Simulation summary

| Compound | Case | Method | Remark | Result |
|---|---|---|---|---|
| bare Ru(0001) | Si atom (bonded to 2 Cl, and to 3 Ru of the surface) of intact adsorbed SiCl2, coverage 0.99 per nm² | r²SCAN+rVV10 | at best metastable, as a reacted form is lower | shortest bond length Si-Cl 2.06 Å; longest bond length Si-Cl 2.22 Å; shortest bond length Si-Ru (to the surface) 2.34 Å; longest bond length Si-Ru (to the surface) 2.83 Å; height above the adsorbate-free surface's top heavy atom 1.9 Å |
| the gas-phase dissociation MoSF → MoS + F | - | PBE0-D3(BJ)//ωB97X-D3(BJ) | not checked against measurements | bond dissociation energy at 0 K 5.48 eV |
| NH2O⁻-induced Si–O bond scission in Si(CH3)3–OSiH3 (low-k OSG cluster model) in aqueous solution | 3 additional explicit water molecules, 1 M etchant, associative mechanism | LC-ωPBE-D3(BJ)/SMD//B3LYP-D4 | this method missed its lab check | Gibbs energy of the reactant complex relative to the separated reactants (25 °C) 32.8 kJ/mol; Gibbs energy of the first transition state relative to the separated reactants (Si-O forms, 25 °C) 53.3 kJ/mol; Gibbs energy of the intermediate relative to the separated reactants (adduct, 25 °C) 48.2 kJ/mol; Gibbs energy of the second transition state relative to the separated reactants (Si-O breaks, 25 °C) 64.2 kJ/mol; Gibbs energy of the product complex relative to the separated reactants (25 °C) 13.2 kJ/mol |
| baddeleyite-type HfO2 | point defect Mo_{Hf}, charge -3, spin 1/2, about C1 symmetry, nucleus: Mo with 5 O at 2.04 to 2.27 Å and 1 Hf at 2.74 Å, part of the defect and with the most spin | HSE | transition-metal guests' couplings missed their lab check; this charge is never the stable one; the orbital term is left out, and may be large | principal ⁹⁵Mo hyperfine value (smallest in size) 70.6 MHz; principal ⁹⁵Mo hyperfine value (middle in size) 109 MHz; principal ⁹⁵Mo hyperfine value (largest in size) 160 MHz; core-polarization part of the isotropic ⁹⁵Mo hyperfine coupling 19.9 MHz |
| an isolated pair of neutral Sn and Te atoms | lowest electronic state found, positive if the Te end is positive | scalar-relativistic r²SCAN | - | dipole moment (0.8 Å apart) -0.38 D; dipole moment (0.9 Å apart) 0.13 D; dipole moment (1 Å apart) 0.76 D; dipole moment (1.1 Å apart) 1.07 D; dipole moment (1.2 Å apart) 1.17 D; dipole moment (1.3 Å apart) 1.16 D |
| am-InGaZnO4 | In atom (bonded to 5 O; 3.41 Å from the defect) at an O vacancy (charge 0; the missing O was bonded to 1 Ga and 3 Zn; nearest metals Zn at 1.7 Å, Zn at 1.8 Å, Ga at 1.8 Å, Zn at 2.6 Å and In at 3.4 Å) | LAK on r²SCAN geometries | such values missed their lab check, which had only other elements; a learned potential made the glass | quadrupole coupling C_Q of ¹¹⁵In -103 MHz |
| the gas-phase reaction MoH2Cp2 + Si(OH)4 → MoH2(OSi(OH)3)Cp + CpH | second reactant: a molecular model of a silanol, in a model with no Si-H; surface modeled: silica | transition-state theory with Eckart tunneling on ωB97M-V//ωB97X-D3(BJ) | not checked against measurements; part of the path wasn't followed, so the barrier may be higher | log10 of the rate constant in cm³ molecule⁻¹ s⁻¹ (100 °C, high-pressure limit) -37.7; log10 of the rate constant in cm³ molecule⁻¹ s⁻¹ (200 °C, high-pressure limit) -33.1; log10 of the rate constant in cm³ molecule⁻¹ s⁻¹ (300 °C, high-pressure limit) -30.1; log10 of the rate constant in cm³ molecule⁻¹ s⁻¹ (400 °C, high-pressure limit) -27.9 |
| wurtzite-structure ZnO (10-10) facet taken from the bare state to a surface loading of 6.0 H atoms per nm² | removal of one surface atom as H2O(g), A = 1.34 nm² per surface cell | RPBE//r²SCAN+rVV10 | not checked against measurements; an upper bound | removal energy (at the easiest site found, with any ligands taken from the surface) 0.61 eV |